Calculated properties

rutile MgF2 (P42/mnm), S on F's site; G0W0 from r2SCAN + r2SCAN relaxation energies (remark: a charge may not be stable; the host's gap may be too narrow; not converged with the cell's size; not checked against measurements); trap level E_t − E_v (+1/0): 4.65 eV